First-principles data

* pristine (001) facet of monoclinic-phase HfO2, ordered monolayer of the thiol C11H25NS (R-SH → RS* + H*, R = 11-aminoundecyl, H* on a surface anion): r²SCAN+rVV10 on rev-vdW-DF2 geometries (remark: this kind of calculation missed its lab check) packing density with the lowest energy per molecule (out of 2.53 and 3.79) 3.79 molecules/nm²
* unfunctionalized RuAl(110), ordered monolayer of the phosphonic acid C12H24F3O3P (R-PO(OH)2 → RPO3H* + ½ H2, R = 12,12,12-trifluorododecyl): rev-vdW-DF2 (remark: this kind of calculation missed its lab check; r2SCAN+rVV10's magnetism here may be an artefact) packing density with the lowest energy per molecule (out of 3.19 and 3.99) 3.19 molecules/nm²